First-principles data

GeHgS4Zn [I-4, no. 82] by r²SCAN shifted to the HSE06 gap -> calculated absorption threshold measured from the band-gap energy 0.06 eV, E_onset (direct absorption, α = 10/μm) 3.24 eV, α at 589 nm (direct transitions only) 0.00 per μm, limiting efficiency of a 0.5-micrometre-thick solar cell based on the direct absorption spectrum 12.5 %
BrFIU [R3m, no. 160] by r²SCAN+rVV10 shifted to the HSE06 gap -> calculated absorption threshold measured from the band-gap energy 0.21 eV, E_onset (direct absorption, α = 10/μm) 2.59 eV, α at 589 nm (direct transitions only) 0.00 per μm, limiting efficiency of a 0.5-micrometre-thick solar cell based on the direct absorption spectrum 13.5 %
As3Ca3Ga [Cmce, no. 64] by r²SCAN+rVV10 shifted to the HSE06 gap -> calculated absorption threshold measured from the band-gap energy 0.64 eV, E_onset (direct absorption, α = 10/μm) 2.26 eV, α at 589 nm (direct transitions only) 4.1 per μm, limiting efficiency of a 0.5-micrometre-thick solar cell based on the direct absorption spectrum 18.2 %
cadmium(II) selenide [P6_3/m, no. 176] by r²SCAN+rVV10 shifted to the HSE06 gap -> calculated absorption threshold measured from the band-gap energy 0.08 eV, E_onset (direct absorption, α = 10/μm) 2.86 eV, α at 589 nm (direct transitions only) 3.7 per μm, limiting efficiency of a 0.5-micrometre-thick solar cell based on the direct absorption spectrum 24.0 %
Mo2Se3S [P-6m2] by r²SCAN+rVV10 shifted to the HSE06 gap -> calculated absorption threshold measured from the band-gap energy 0.98 eV, E_onset (direct absorption, α = 10/μm) 1.97 eV, α at 589 nm (direct transitions only) 13 per μm, limiting efficiency of a 0.5-micrometre-thick solar cell based on the direct absorption spectrum 9.1 %
H3O6V2 [P-1, no. 2] by r²SCAN+U shifted to the HSE06 gap -> calculated absorption threshold measured from the band-gap energy 0.09 eV, E_onset (direct absorption, α = 10/μm) 1.81 eV
AgS5Sb3 [C2/m, no. 12] by r²SCAN shifted to the HSE06 gap -> calculated absorption threshold measured from the band-gap energy 0.33 eV, E_onset (direct absorption, α = 10/μm) 1.58 eV, α at 589 nm (direct transitions only) 35 per μm, limiting efficiency of a 0.5-micrometre-thick solar cell based on the direct absorption spectrum 18.2 %
CrO6PdSn [P4_2nm, no. 102] by r²SCAN shifted to the HSE06 gap -> calculated absorption threshold measured from the band-gap energy 0.07 eV, E_onset (direct absorption, α = 10/μm) 2.33 eV, α at 589 nm (direct transitions only) 0.00 per μm, limiting efficiency of a 0.5-micrometre-thick solar cell based on the direct absorption spectrum 14.5 %
N4Na2TiU [P2/m, no. 10] by r²SCAN shifted to the HSE06 gap -> calculated absorption threshold measured from the band-gap energy 0.38 eV, E_onset (direct absorption, α = 10/μm) 2.77 eV, α at 589 nm (direct transitions only) 1.1 per μm, limiting efficiency of a 0.5-micrometre-thick solar cell based on the direct absorption spectrum 15.0 %
LiZrSbS4 [Imma] by r²SCAN shifted to the HSE06 gap -> calculated absorption threshold measured from the band-gap energy 0.73 eV, E_onset (direct absorption, α = 10/μm) 1.95 eV, α at 589 nm (direct transitions only) 22 per μm, limiting efficiency of a 0.5-micrometre-thick solar cell based on the direct absorption spectrum 15.3 %
Li5P3Si [Cc, no. 9] by r²SCAN shifted to the HSE06 gap -> calculated absorption threshold measured from the band-gap energy 0.13 eV, E_onset (direct absorption, α = 10/μm) 2.57 eV, α at 589 nm (direct transitions only) 0.85 per μm, limiting efficiency of a 0.5-micrometre-thick solar cell based on the direct absorption spectrum 18.2 %
HfLi4S4 [C2/m, no. 12] by r²SCAN shifted to the HSE06 gap -> calculated absorption threshold measured from the band-gap energy 0.05 eV, E_onset (direct absorption, α = 10/μm) 3.66 eV, α at 589 nm (direct transitions only) 0.00 per μm, limiting efficiency of a 0.5-micrometre-thick solar cell based on the direct absorption spectrum 14.4 %